When the (102) surface of Ta4NbWRe4 (I4/mmm) is calculated with r2SCAN, the surface formation energy is 3.60 J/m2.

We ran r2SCAN+rVV10 on a (100) slab of cubic Y<sub>3</sub>ScSb<sub>4</sub> (No. 221) and found that its surface formation energy is 0.73 J/m2.

When the (11-26) surface of Ag2Ta4O11 (R-3c) is calculated with r2SCAN+rVV10, the surface formation energy is 1.45 J/m2.

When a (221) slab of cubic cobalt sulfarsenide (CoAsS) (No. 198) (without spin polarization) is calculated with r2SCAN+rVV10 (remark: may be polar), the surface formation energy is 1.81 J/m2.

We ran r2SCAN on a (210) slab of tetragonal Ba<sub>3</sub>HfNb<sub>4</sub>O<sub>15</sub> (No. 100) and found that its surface formation energy is 1.05 J/m2.

We ran r2SCAN on a (021) slab of orthorhombic Nb<sub>4</sub>PtZn<sub>2</sub> (No. 65) and found that its surface formation energy is 2.24 J/m2.

We ran r2SCAN on a (12-1) slab of monoclinic ScZrAl<sub>19</sub>B<sub>42</sub> (No. 6) (remark: perhaps lowered by a distortion) and found that its surface formation energy is 1.59 J/m2.

We ran r2SCAN+rVV10 on a (010) slab of triclinic PtGe<sub>2</sub>Si<sub>3</sub>As<sub>2</sub> (No. 2) and found that its surface formation energy is 1.20 J/m2.